First-principles data

r²SCAN run on thallium metaborate (space group R-3, rhombohedral) finished: net magnetization = 0.00 Bohr magnetons per atom
r²SCAN run on monoclinic bismuth oxide finished: net magnetization = 0.00 Bohr magnetons per atom
r²SCAN run on W2AlB2 (space group P4/mbm, tetragonal) finished: net magnetization = 0.00 Bohr magnetons per atom
r2SCAN+rVV10 run on RbSn30MoSe32 (space group P1) (remark: the magnetic order is undecided) finished: net magnetization = 0.05 Bohr magnetons per atom
r2SCAN0 run on Nb4O5 (space group I4/m, tetragonal) finished: net magnetization = 0.00 Bohr magnetons per atom
r²SCAN run on LiCu2Cd4Ga3S10 (space group C2) finished: net magnetization = 0.00 Bohr magnetons per atom
r²SCAN run on Mg9HgAl4Se16 (space group C2, monoclinic) finished: net magnetization = 0.00 Bohr magnetons per atom
HSE06 run on lanthanum lutetium oxide (space group Ibca, orthorhombic) finished: net magnetization = 0.00 Bohr magnetons per atom
r²SCAN run on SrOsSi2 (space group Cmcm, orthorhombic) finished: net magnetization = 0.00 Bohr magnetons per atom
r²SCAN run on La2Pd5Si2 (space group P4/mmm, tetragonal) finished: net magnetization = 0.00 Bohr magnetons per atom
r²SCAN run on RbNaLu2O4 (space group P-6m2, hexagonal) finished: net magnetization = 0.00 Bohr magnetons per atom
r2SCAN+rVV10 run on Sr2ScGaSiO3 (space group P4/nmm, tetragonal) finished: net magnetization = 0.00 Bohr magnetons per atom
r²SCAN run on CrFeSn4 (space group I422) finished: net magnetization = 0.00 Bohr magnetons per atom
r²SCAN run on Sc2FeCo3 (space group R-3m, rhombohedral) finished: net magnetization = 0.84 Bohr magnetons per atom
r2SCAN+rVV10 run on Rb4Hf11Te24 (space group P-31m, trigonal) finished: net magnetization = 0.00 Bohr magnetons per atom
r2SCAN+rVV10 run on CsScHf3Se8 (space group P-3m1, trigonal) finished: net magnetization = 0.00 Bohr magnetons per atom
r²SCAN run on W4ReSi10 (space group I4/mmm, tetragonal) finished: net magnetization = 0.00 Bohr magnetons per atom
r2SCAN+rVV10 run on In7AlSb8 (space group F-43m, cubic) finished: net magnetization = 0.00 Bohr magnetons per atom
r²SCAN run on MgIr2O6 (space group P42/mnm, tetragonal) finished: net magnetization = 0.00 Bohr magnetons per atom
HSEsol run on chalcopyrite zinc tin phosphide (space group I-42d, tetragonal) finished: net magnetization = 0.00 Bohr magnetons per atom
r²SCAN run on HfTaSi2 (space group P21/m, monoclinic) finished: net magnetization = 0.00 Bohr magnetons per atom
r²SCAN run on Cs3WAsSe3 (space group Pnma) finished: net magnetization = 0.00 Bohr magnetons per atom
r2SCAN+rVV10 run on HgZn3Te4 (space group I-42m, tetragonal) finished: net magnetization = 0.00 Bohr magnetons per atom
r²SCAN run on MnFeNi4Rh2 (space group P4/mmm, tetragonal) finished: net magnetization = 1.37 Bohr magnetons per atom